DFT results

| formula | space group | method | result |
|---|---|---|---|
| Nb5Ga2Ge | I4/mcm | r²SCAN | electrons per atom (filled shells, Nb 4d) 4.2; band centre from the Fermi level (filled shells, Nb 4d) -1.93 eV; electrons per atom (filled shells, Ga 4s) 1.0; band centre from the Fermi level (filled shells, Ga 4s) -7.02 eV; electrons per atom (filled shells, Ga 4p) 2.3; band centre from the Fermi level (filled shells, Ga 4p) -2.77 eV |
| Sc4Ag3Zn | P4/mmm | r²SCAN | electrons per atom (filled shells, Sc 3d) 1.9; band centre from the Fermi level (filled shells, Sc 3d) -1.70 eV; electrons per atom (filled shells, Ag 4d) 9.7; band centre from the Fermi level (filled shells, Ag 4d) -5.38 eV; electrons per atom (filled shells, Zn 3d) 9.9; band centre from the Fermi level (filled shells, Zn 3d) -7.23 eV |
| Rb2TlScF6 | R-3 | r²SCAN | electrons per atom (filled shells, Rb 4p) 6.0; band centre from the valence band top (filled shells, Rb 4p) -8.50 eV; electrons per atom (filled shells, Tl 6s) 1.8; band centre from the valence band top (filled shells, Tl 6s) -1.88 eV; electrons per atom (filled shells, Tl 6p) 0.4; band centre from the valence band top (filled shells, Tl 6p) -3.18 eV |
| dysprosium nickel borocarbide (DyNi2B2C) | I4/mmm | r²SCAN | electrons per atom (filled shells, Dy 5d) 2.0; band centre from the Fermi level (filled shells, Dy 5d) -4.08 eV; electrons per atom (filled shells, Ni 3d) 8.8; band centre from the Fermi level (filled shells, Ni 3d) -2.61 eV; electrons per atom (filled shells, B 2p) 2.6; band centre from the Fermi level (filled shells, B 2p) -4.95 eV |
| Rb2Na2SI2 | I4/mmm | r2SCAN+rVV10 | electrons per atom (filled shells, Rb 4p) 6.0; band centre from the valence band top (filled shells, Rb 4p) -10.72 eV; electrons per atom (filled shells, S 3p) 5.4; band centre from the valence band top (filled shells, S 3p) -0.31 eV; electrons per atom (filled shells, I 5p) 5.7; band centre from the valence band top (filled shells, I 5p) -2.02 eV |
| La2Ru2B2C | C2/m | r²SCAN | electrons per atom (filled shells, La 5d) 2.0; band centre from the Fermi level (filled shells, La 5d) -2.53 eV; electrons per atom (filled shells, La 4f) 0.2; band centre from the Fermi level (filled shells, La 4f) -1.96 eV; electrons per atom (filled shells, Ru 4d) 7.1; band centre from the Fermi level (filled shells, Ru 4d) -3.27 eV |
| Mg2RhGeSi | C2/m | r²SCAN | electrons per atom (filled shells, Si 3p) 3.1; band centre from the Fermi level (filled shells, Si 3p) -4.12 eV |
| Sr2CrSbO6 | P21/c | r2SCAN+U | electrons per atom (filled shells, O 2p) 5.2; band centre from the valence band top (filled shells, O 2p) -2.84 eV |
| Rb2KLuI6 | Fm-3m | r2SCAN+rVV10 | electrons per atom (filled shells, Rb 4p) 6.0; band centre from the valence band top (filled shells, Rb 4p) -10.59 eV; electrons per atom (filled shells, K 3p) 6.0; band centre from the valence band top (filled shells, K 3p) -12.69 eV; electrons per atom (filled shells, Lu 5d) 1.9; electrons per atom (filled shells, Lu 4f) 14 |
| RhPd6Ag | C2/m | r²SCAN | electrons per atom (filled shells, Rh 4d) 8.1; band centre from the Fermi level (filled shells, Rh 4d) -2.53 eV; electrons per atom (filled shells, Pd 4d) 9.3; band centre from the Fermi level (filled shells, Pd 4d) -2.56 eV; electrons per atom (filled shells, Ag 4d) 9.8; band centre from the Fermi level (filled shells, Ag 4d) -4.30 eV |
| Rb3Ca2SnCl9 | P-3m1 | r2SCAN+rVV10 | electrons per atom (filled shells, Rb 4p) 6.0; band centre from the valence band top (filled shells, Rb 4p) -10.40 eV; electrons per atom (filled shells, Sn 5s) 1.9; band centre from the valence band top (filled shells, Sn 5s) -4.12 eV; electrons per atom (filled shells, Sn 5p) 1.3; electrons per atom (filled shells, Cl 3p) 5.7 |
| Ta5Ga3 | I4/mcm | r²SCAN | electrons per atom (filled shells, Ta 5d) 4.0; band centre from the Fermi level (filled shells, Ta 5d) -1.98 eV; electrons per atom (filled shells, Ga 4s) 1.0; band centre from the Fermi level (filled shells, Ga 4s) -7.22 eV; electrons per atom (filled shells, Ga 4p) 2.4; band centre from the Fermi level (filled shells, Ga 4p) -3.05 eV |
| Tl2CoGeO6 | R3 | r2SCAN+U | electrons per atom (filled shells, Ge 4s) 0.6; band centre from the valence band top (filled shells, Ge 4s) -7.89 eV; electrons per atom (filled shells, Ge 4p) 0.9; band centre from the valence band top (filled shells, Ge 4p) -4.96 eV; electrons per atom (filled shells, O 2p) 5.0; band centre from the valence band top (filled shells, O 2p) -2.98 eV |
| Ba2ZnScSe5 | Cmc21 | r2SCAN+rVV10 | electrons per atom (filled shells, Ba 5p) 6.0; band centre from the Fermi level (filled shells, Ba 5p) -11.92 eV; electrons per atom (filled shells, Zn 3d) 10; band centre from the Fermi level (filled shells, Zn 3d) -6.23 eV; electrons per atom (filled shells, Sc 3d) 1.6; electrons per atom (filled shells, Se 4p) 5.0 |
| K3Co2F7 | C2 | r2SCAN+U | electrons per atom (filled shells, K 3p) 6.0; band centre from the valence band top (filled shells, K 3p) -11.87 eV; electrons per atom (filled shells, Co 3d) 7.1; band centre from the valence band top (filled shells, Co 3d) -2.13 eV; electrons per atom (filled shells, F 2p) 5.8; band centre from the valence band top (filled shells, F 2p) -3.62 eV |
| CH3N5OZn | Pbcm | r2SCAN+rVV10 | electrons per atom (filled shells, Zn 3d) 9.9; band centre from the valence band top (filled shells, Zn 3d) -4.87 eV; electrons per atom (filled shells, C 2p) 2.0; band centre from the valence band top (filled shells, C 2p) -6.90 eV; electrons per atom (filled shells, O 2p) 5.3; band centre from the valence band top (filled shells, O 2p) -3.51 eV |
| ScPtCuAu | I-4m2 | r²SCAN | electrons per atom (filled shells, Au 5d) 9.6; band centre from the Fermi level (filled shells, Au 5d) -5.49 eV |
| CuGaZrSe3 | Cmcm | r²SCAN | electrons per atom (filled shells, Cu 3d) 9.7; band centre from the valence band top (filled shells, Cu 3d) -2.63 eV; electrons per atom (filled shells, Ga 4s) 1.9; band centre from the valence band top (filled shells, Ga 4s) -4.23 eV; electrons per atom (filled shells, Ga 4p) 1.0; electrons per atom (filled shells, Zr 4d) 2.8 |
| La2IrCu | P21/m | r²SCAN | electrons per atom (filled shells, La 5d) 2.2; band centre from the Fermi level (filled shells, La 5d) -2.27 eV; electrons per atom (filled shells, La 4f) 0.2; band centre from the Fermi level (filled shells, La 4f) -2.01 eV; electrons per atom (filled shells, Ir 5d) 8.1; band centre from the Fermi level (filled shells, Ir 5d) -2.48 eV |
| tin(IV) selenite (Sn(SeO3)2) | P21/c | r²SCAN | electrons per atom (filled shells, O 2p) 4.9; band centre from the valence band top (filled shells, O 2p) -2.54 eV |
| La2Pd3Au | Fmmm | r²SCAN | electrons per atom (filled shells, La 5d) 1.9; band centre from the Fermi level (filled shells, La 5d) -2.62 eV; electrons per atom (filled shells, La 4f) 0.2; band centre from the Fermi level (filled shells, La 4f) -2.28 eV; electrons per atom (filled shells, Pd 4d) 9.3; band centre from the Fermi level (filled shells, Pd 4d) -2.80 eV |
| La10Al4Ge11 | C2/m | r²SCAN | electrons per atom (filled shells, Ge 4s) 1.4; band centre from the Fermi level (filled shells, Ge 4s) -8.17 eV; electrons per atom (filled shells, Ge 4p) 2.8; band centre from the Fermi level (filled shells, Ge 4p) -2.33 eV |
| mullite-type Bi2Fe4O9 | - | r2SCAN+U | electrons per atom (filled shells, Bi 6s) 1.7; band centre from the valence band top (filled shells, Bi 6s) -8.30 eV; electrons per atom (filled shells, Bi 6p) 1.4; band centre from the valence band top (filled shells, Bi 6p) -3.42 eV; electrons per atom (filled shells, Fe 3d) 5.7; band centre from the valence band top (filled shells, Fe 3d) -5.33 eV |
| Ga2VMoO6 | C2/c | r2SCAN+U | electrons per atom (filled shells, Ga 4s) 0.5; band centre from the valence band top (filled shells, Ga 4s) -7.09 eV; electrons per atom (filled shells, Ga 4p) 0.7; band centre from the valence band top (filled shells, Ga 4p) -4.98 eV; electrons per atom (filled shells, V 3d) 3.1; band centre from the valence band top (filled shells, V 3d) -1.98 eV |